According to r2SCAN+rVV10, Cl6CuHRb2 in I4/mmm, #139 has a mean atoms-in-molecules (AIM) basin volume for Rb of 27.5 Å3, a mean atoms-in-molecules (AIM) basin volume for Cu of 10.5 Å3, a mean atoms-in-molecules (AIM) basin volume for H of 2.4 Å3 and a mean atoms-in-molecules (AIM) basin volume for Cl of 28.9 Å3.